DFT results

When FeRh2Sb [I4/mmm] is calculated with HSE12s, the density of states within about 0.2 eV of the Fermi level is 0.231 states/eV per atom, the spin polarisation near the Fermi level is 7.62 % and the largest spin moment on one atom is 3.526 μB.
We ran r²SCAN+rVV10 on rhombohedral Al<sub>3</sub>CoTa<sub>2</sub> [R-3m] (at a pressure of 7.5 GPa) and found that its density of states within about 0.2 eV of the Fermi level is 0.720 states/eV per atom.
When cubic GaFe<sub>7</sub> [Fm-3m] is calculated with r²SCAN+rVV10, the density of states within about 0.2 eV of the Fermi level is 0.605 states/eV per atom, the spin polarisation near the Fermi level is -62.34 % and the largest spin moment on one atom is 2.960 μB.
We ran GGA-PBEsol on trigonal Sn<sub>2</sub>CuCo [P-3m1] and found that its density of states within about 0.2 eV of the Fermi level is 0.632 states/eV per atom, its mean Fermi velocity is 5.469 10⁵ m/s, its shear modulus (Hill average) is 47.61 GPa, its Young's modulus (Hill average) is 125.5 GPa, its elastic constant C11 is 161.4 GPa and its elastic constant C12 is 97.68 GPa.
We ran r²SCAN+rVV10 on trigonal Hf<sub>6</sub>N<sub>2</sub>O [P-31m] (at a pressure of 7.5 GPa) and found that its density of states within about 0.2 eV of the Fermi level is 0.620 states/eV per atom.
We ran r²SCAN+D3(BJ) on monoclinic PdSnTe<sub>3</sub>S [Cm] (remark: doubtful) and found that its density of states within about 0.2 eV of the Fermi level is 0.390 states/eV per atom, its shear modulus (Hill average) is 9.78 GPa, its Young's modulus (Hill average) is 27.64 GPa and its Poisson's ratio (Hill average) is 0.413.
When trigonal Nb<sub>2</sub>TaTiC<sub>2</sub> [P3m1] is calculated with GGA-PBEsol, the density of states within about 0.2 eV of the Fermi level is 0.720 states/eV per atom, the Drude plasma energy (mean over directions) is 3.124 eV, the Drude plasma energy (along c) is 2.951 eV, the resistivity times mean free path, ρλ (mean over directions) is 14.01 10⁻¹⁶ Ω m², the resistivity times mean free path, ρλ (in the basal plane) is 13.69 10⁻¹⁶ Ω m² and the resistivity times mean free path, ρλ (along c) is 14.70 10⁻¹⁶ Ω m².
When tetragonal Pd<sub>3</sub>Pt<sub>4</sub>Si [I4/mmm] is calculated with HSE, the density of states within about 0.2 eV of the Fermi level is 0.729 states/eV per atom.